With r²SCAN, we obtain for the (010) surface of SnGeSi4 (Imm2) (6.0 Å film, hydrogen-capped) an electron affinity (EA) of 3.09 eV.

Calculations on the (11-20) facet of InAl2Sb3 (P3m1) (6.7 Å film) with r²SCAN yield an electron affinity (EA) of 4.68 eV.

Calculations on the neutral Si_Sn defect in Sn2GeSi5 (Cmm2) (32-atom cell) with r²SCAN yield a computed largest eigenvalue gap in the neighborhood of the Fermi level of 0.421 eV and a computed energy separation between the highest filled and lowest empty states of 0.421 eV.

Calculations on the neutral Nb_Ge defect in NbGe2 (P3_212) (27-atom cell) with GGA-PBE yield an average nearest-neighbor outward relaxation at the defect site of 0.012 angstrom and a maximum displacement of a host atom from its unrelaxed position of 0.103 angstrom.

With r²SCAN, we obtain for the (001) surface of Hf3CN2 (Immm) (4.8 Å film) a density of states N(E) averaged over approximately E_F ± 0.2 eV of 0.470 states/eV per atom.

With revTPSS, we obtain for SnPb2Mg3Se6 (C2/m) (remark: doubtful: it includes the strain energy of another functional's geometry) a ΔH_f of -0.92 eV/atom.

With PBE+D3(BJ), we obtain for a two-dimensional crystal of 2H-WSSe (P6_3mc) (3 layers) (remark: doubtful) an electron affinity (EA) of 3.30 eV.

With GGA-PBEsol, we obtain for the (11-20) facet of hexagonal CdTe (11.5 Å film) a VBM depth below vacuum of 5.35 eV. As measured, CdTe (F-43m) has an ionisation energy of 5.72 eV.